Calculated properties

When the (Al_Ge + Al_Ge) complex in rutile GeO2 (charge 0, spin 1, about Cs symmetry, nucleus: Ge with 6 O at 1.83 to 1.97 Å, 1.97 Å from the atom with the most spin) is calculated with DD-PBE0 on HSE06 geometries, the CQ(⁷³Ge) is 20.6 MHz and the net unpaired spin inside the atomic Voronoi polyhedron is -0.008 electrons.